Calculated properties

ωB97M-V/SMD//B3LYP-D4 run on second intermediate in the aqueous cleavage of the Si-Si bond of Si(OH)3-Si(SiH3)(GeH3)2 (a cluster model of SiGe) by HF, 3 further explicit waters, etchant at 1 mol/L, associative path; at this point: with the bond broken and a new group on the center finished: intrinsic atomic orbital charge on the central Si = 2.00 e, intrinsic atomic orbital charge on the leaving Si = -0.45 e, Si-F Wiberg bond order (new bond) = 0.63
ωB97M-V/SMD//B3LYP-D4 run on third saddle point along the reaction path for Si–Ge bond rupture by HF in water-solvated Si(GeH3)(OH)2-GeH3 (cluster model for SiGe), 6 further explicit waters, etchant at 1 mol/L, associative path; at this point: H transfer finished: intrinsic atomic orbital charge on the central Si = 1.59 e, intrinsic atomic orbital charge on the leaving Ge = -0.19 e
ωB97M-V/SMD//B3LYP-D4 run on the third transition state in the aqueous cleavage of the Si-Si bond of Si(OH)3-SiH(SiH3)2 (a cluster model of silicon) by HF, 3 further explicit waters, etchant at 1 mol/L, associative path; at this point: H transfer finished: intrinsic atomic orbital charge on the central Si = 2.00 e, intrinsic atomic orbital charge on the leaving Si = -0.30 e
ωB97M-V/SMD//B3LYP-D4 run on the third transition state in the aqueous cleavage of the Si-Ge bond of Si(OH)3-Ge(GeH3)3 (a cluster model of SiGe) by F⁻, 3 further explicit waters, etchant at 1 mol/L, associative path; at this point: H transfer finished: intrinsic atomic orbital charge on the central Si = 1.96 e, intrinsic atomic orbital charge on the leaving Ge = -0.26 e